DFT results

Y3Sn2Ge2 (Cmcm, #63) by PET-MAD-S 1.6 (machine-learned potential) -> bulk modulus B_0 64 GPa
Cu2ZnAsS4 (I-42m, #121) by HSE -> DOS within ~0.4 eV of E_F 0.253 states/eV per atom
Ca2AlO4 (I4/mmm, #139), neutral V_Al, 35 atoms per supercell, pure elements as reference by GGA-PBEsol -> E_f 12.97 eV
TaNbNiSi2 (Cm) by MACE-MPA-0 (machine-learned potential) -> bulk modulus B_0 224 GPa
ScIrGa (P-62m), (10-10) surface, 12.1 Å film by HSE -> computed energy gap 0.00 eV
CoNi5 (Cmmm, #65), (100)-oriented surface, 10.4 Å slab by r2SCAN+rVV10 -> computed energy gap 0.00 eV
In3P2As (Pmn21, #31), (100)-oriented surface, 10.5 Å slab by LDA (remark: doubtful: it includes the strain energy of another functional's geometry) -> specific surface energy 0.76 J/m^2
WRh3 (P63/mmc, #194) by HSE -> DOS within ~0.2 eV of E_F 0.591 states/eV per atom
SrLaAsS (R3m, #160), (11-20)-oriented surface, 8.6 Å slab by N12-SX -> computed smallest direct gap 1.705 eV
CuZrP2 (P4/nmm, #129) by GGA-PBEsol -> lowest optical-branch frequency at the BZ center (negative for an imaginary mode) 92.99 cm^-1
ordered Ba0.5Sr0.25Ca0.25TiO3 (I4mm, #107) by HSE -> computed energy gap 3.26 eV
Y2ZnAl3 (Fmmm, #69), neutral V_Y (next to 8 Al, 2 Y and 4 Zn), 36 atoms per supercell, pure elements as reference by SOGGA (remark: doubtful: it includes the strain energy of another functional's geometry) -> E_f 3.56 eV